DFT results

SrCeAlO4 (I4mm)
functional: LDA+U
volume: 12 Å³ per atom

VSi₃C₄ (P3m1, no. 156)
functional: MACE-MPA-0 (machine-learned potential)
remark: without LO-TO splitting
highest optical phonon frequency at Γ: 808 1/cm

orthorhombic iridium monosilicide, +6.75% shear strain between [100] and [010]
functional: MACE-MPA-0 (machine-learned potential)
lowest optical-branch frequency at the BZ center (negative for an imaginary mode): 60.51 1/cm

HfWN2 (P-6m2), +4.5% biaxial strain in the (0001) plane, other dimensions held
functional: GGA-PBE
electronic DOS in a window of about ±0.2 eV centered on the Fermi energy: 0.325 states/eV per atom
average vF: 2.697 10⁵ m/s

MnFePtCo (Pmmm, no. 47)
functional: GGA-PBEsol
ΔHf: -0.1 eV atom⁻¹

Sn3Si5 (R3m)
functional: r²SCAN
calculated direct gap Eg,dir: 0.172 eV

InGaS₂, free-standing 2D crystal
functional: PBEsol+SOC
remark: doubtful
electron affinity χ: 4.5 eV

La₂MnAlO₆ (P4/mmm, no. 123)
functional: PET-OMat-S (machine-learned potential)
remark: without LO-TO splitting
highest optical phonon frequency at Γ: 679 1/cm

CsCl-type ScAl
functional: rev-vdW-DF2
remark: doubtful
average vF: 4.515 10⁵ m/s

SnPtS₄, free-standing 2D crystal, +3% uniaxial strain along a shortest lattice vector, other dimensions held
functional: HSE
ionization energy: 6.9 eV

In₆PAs₅ (P3m1, no. 156), +2.4% biaxial strain in the (0001) plane, other dimensions held
functional: PET-OMAD-S (machine-learned potential)
lowest optical-branch frequency at the BZ center (negative for an imaginary mode): 28.62 1/cm

MoCo₂ (P6₃/mmc, no. 194)
functional: GGA-PBE
ΔHf: 0.0 eV atom⁻¹

MnCo2Ni (Pmma)
functional: GGA-PBE
ΔHf: 0.0 eV atom⁻¹

VN (P63/mmc)
functional: GGA-PBEsol
electronic DOS in a window of about ±0.2 eV centered on the Fermi energy: 0.472 states/eV per atom
polycrystalline shear modulus in the Voigt-Reuss-Hill approximation: 241.0 GPa
E_Hill: 588.4 GPa
elastic modulus C11: 557.8 GPa
elastic modulus C12: 220.6 GPa
elastic modulus C13: 198.2 GPa
measured: VN (Fm-3m): shear modulus 159 GPa (isotropic average); VN (NaCl type, Fm-3m): Young's modulus 357 GPa

Zn₂Ga₂O₅ (P6₃/mmc, no. 194)
functional: GGA-PBEsol
density ρ: 5.912 g/cc
mean NN distance: 1.947 Å
unit-cell edge length a: 3.184 Å
lattice parameter c: 22.41 Å
d_avg (Ga site to first-shell neighbours): 1.995 Å

Sn₄S₅Se₃ (P3m1, no. 156), on the lattice of W4S5Se3
functional: PBE+D3(BJ)
electronic DOS in a window of about ±0.4 eV centered on the Fermi energy: 0.504 states/eV per atom

Zr₃Cl₄F₂, free-standing 2D crystal, +1.5% uniaxial strain in its plane, at right angles to a shortest lattice vector, other dimensions held
functional: HSE06@PBE
calculated direct gap Eg,dir: 1.863 eV

MnSbS₃ (R3̄, no. 148), -1.6% biaxial strain in the (0001) plane
functional: r²SCAN+rVV10
me*: 0.93 mₑ

Hf2Zr2SnS10 (R-3m)
functional: MACE-MPA-0 (machine-learned potential)
elastic modulus C44: 22.94 GPa

HgGaS2 (P-6m2)
functional: PET-OMAD-S+D3(BJ) (machine-learned potential)
ΔHf: -0.3 eV atom⁻¹

InGaP₂ (P3m1, no. 156), -0.8% biaxial strain in the (0001) plane
functional: GFN1-xTB (tight binding)
volume: 24 Å³ per atom

CeRuPO (P4/nmm, no. 129)
functional: GGA-PBEsol
remark: doubtful: the average over energy may be far from the value at the Fermi level itself, and can even change the other way
electronic DOS in a window of about ±0.2 eV centered on the Fermi energy: 1.245 states/eV per atom
electron spin polarization in an energy window around EF: 60.33 %

ZrSe2 (P-3m1), at 3 GPa
functional: PBE+D3(BJ)
polycrystalline shear modulus in the Voigt-Reuss-Hill approximation: 36.46 GPa
E_Hill: 89.80 GPa
elastic modulus C11: 123.6 GPa
elastic modulus C12: 28.32 GPa
elastic modulus C13: 25.24 GPa
elastic modulus C33: 99.93 GPa

RuCoIrPtSi₈ (Pmm2, no. 25), +2.4% biaxial strain in the (001) plane
functional: PET-OMat-S (machine-learned potential)
energy difference ΔE with respect to the unstrained lattice: 7.876 meV/atom
⟨σ∥⟩ (tension positive): 2.850 GPa

ZrMoS4 (P-6m2), +3% biaxial strain in the (0001) plane
functional: GFN1-xTB (tight binding)
remark: doubtful: it relaxed to a cell whose proportions differ from the given one's by over 8%
energy difference ΔE with respect to the unstrained lattice: 18.18 meV/atom
⟨σ∥⟩ (tension positive): 4.712 GPa

TaNbC2 (Pm)
functional: r²SCAN+rVV10
remark: doubtful: it includes the strain energy of another functional's geometry
ΔHf: -0.2 eV atom⁻¹

PtPdNi₂Ge₄ (Pm, no. 6)
functional: LDA
volume: 14 Å³ per atom

Nb₂AsP (Imm2, no. 44)
functional: PET-OMAD-S (machine-learned potential)
incompressibility: 167 GPa

TaWCo6 (P-6m2), -3% uniaxial strain along [0001]
functional: GGA-PBEsol
remark: doubtful
energy difference ΔE with respect to the unstrained lattice: 15.66 meV/atom

TiPt₃Se₈ (C2/m, no. 12), +2.4% biaxial strain in the (100) plane, other dimensions held
functional: r²SCAN+D3(BJ)
electronic DOS in a window of about ±0.4 eV centered on the Fermi energy: 0.263 states/eV per atom
energy difference ΔE with respect to the unstrained lattice: 13.73 meV/atom
⟨σ∥⟩ (tension positive): 4.138 GPa

ZrMg₃ (Pm3̄m, no. 221)
functional: LDA
ΔHf: 0.0 eV atom⁻¹

InGa₃Se₄ (P3m1, no. 156)
functional: HSE06@PBE
calculated energy band gap: 1.2 eV